DFT results

half-Heusler TaRuSb, Sb monovacancy by DD-RSH-CAM → (+1/0) charge transition level above the VBM 0.64 eV, (+1/0) charge transition level below the CBM 0.46 eV, (0/−1) charge transition level above the VBM 0.77 eV, (0/−1) charge transition level below the CBM 0.34 eV, (−1/−2) charge transition level above the VBM 0.89 eV, (−1/−2) charge transition level below the CBM 0.22 eV
monoclinic HfO2 (space group P21/c), Lu on Hf's site next to Sr on Hf's site by DFT-HSE06 (remark: the host may rearrange around Lu_Hf–Sr_Hf(0); the host may rearrange around Lu_Hf–Sr_Hf(-1)) → (0/−1) charge transition level above the VBM 0.81 eV, (0/−1) charge transition level below the CBM 4.87 eV
KMgP₃O₉ (space group P6̄c2), N incorporated on the O sublattice, Wyckoff site 6k, x = 0.43, y = 0.28, z = 0.25 by r2SCAN with HSE06 band edges (remark: further charges may be stable) → unpaired electron number in the q = 0 state 1, unpaired electron number in the q = -1 state 0.00
Al11O15N (space group P1), (1-10) surface, ending in half a plane of Al over Al3O7N and, on the other side, ending in half a plane of Al over Al4O8 by DFT-r2SCAN → mean surface energy γ 1.83 J/m2, mean tensile surface stress τ (in-plane average) 0.9 N/m
gold(III) oxide (space group Fdd2), interstitial Cu by r2SCAN with HSE06 band edges → ZPL energy for electron capture by the +2 charge state 1.90 eV, reorganisation energy λ for electron capture by a centre of charge +2 0.06 eV, PL band maximum ħω_max for radiative capture of a CBM electron in charge state +2 1.84 eV, emission FWHM at 300 K for electron capture in charge state +2 0.13 eV
Cu₂HgSnTe₂S₂ (space group I4̄2m), random solid solution by r2SCAN+rVV10 → formation enthalpy -0.24 eV/atom
monoclinic zirconia (space group P2₁/c), complex formed by interstitial F and Sc incorporated on the Zr sublattice by DFT-HSE06 (remark: Sc_Zr–F_i can rearrange into a lower defect; F_i can rearrange into a lower defect) → complex binding energy (positive if bound) for (Sc_{Zr}–Fᵢ)′′ from Sc_{Zr}′ + Fᵢ′ -0.08 eV
h-BN (space group P63/mmc), (0001) surface, ending in BN over BN by r2SCAN+rVV10 → shift of the outer B atoms toward the vacuum, relative to the slab midplane 0.02 Å, shift of the outer N atoms toward the vacuum, relative to the slab midplane 0.02 Å
(110)-oriented Ta₂MoO₆ surface (space group C2/m), terminated by O over O and Ta by DFT-r2SCAN → shift of the outer O atoms toward the vacuum, relative to the slab midplane -0.04 Å
(110)-oriented ordered Mg₀.₇₅Hg₀.₂₅Te surface (space group P4̄3m), terminated by MgHgTe₂ over Mg₂Te₂, from the bulk band edges by r2SCAN+rVV10 → electron affinity (EA) 4.42 eV
(010)-oriented thallium tetrathiophosphate surface (space group Pnma), terminated by Tl over S, from the bulk band edges by r2SCAN+rVV10 → electron affinity (EA) 2.89 eV
TiSi2-type RuAl₂, interstitial Al (Alᵢ) diffusion, path: the easiest by HSE06 on a learned potential's paths (remark: In the semilocal functional, the barrier in all three directions came out 0.06 eV below that of the easiest path, which can't be so. The two calculations differ in their size corrections or in the hops that they took to DFT, and both are that unsure. HSE06's barrier rests on the same search, and may be as unsure) → activation barrier for hopping 0.68 eV
(110)-oriented BaFeF₄ surface (space group Cmc2₁), terminated by F over Ba, from the bulk band edges by DFT-HSE06 → ionization energy 3.96 eV
Sc₆TeO₁₂ (space group R3̄), interstitial H, in the growth regime where the defect forms most readily by r2SCAN with HSE06 band edges → defect formation energy at mid-gap 0.82 eV
Li₂Ba₂SbAs (space group P6̄m2), Sb monovacancy, in the growth regime where the defect forms most readily by r2SCAN+rVV10 with HSE06 band edges (remark: further charges may be stable) → ΔEf(q = +3) with the Fermi energy at the VBM -0.55 eV, ΔEf(q = +2) with the Fermi energy at the VBM -1.01 eV, ΔEf(q = +1) with the Fermi energy at the VBM -0.64 eV, ΔEf(q = 0) with the Fermi energy at the VBM 0.69 eV
BaMgBiF (space group P4/nmm), Bi on the F site by r2SCAN+rVV10 with HSE06 band edges → unpaired electron number in the q = +2 state 0.00, unpaired electron number in the q = +1 state 1, unpaired electron number in the q = 0 state 0.00, unpaired electron number in the q = -1 state 1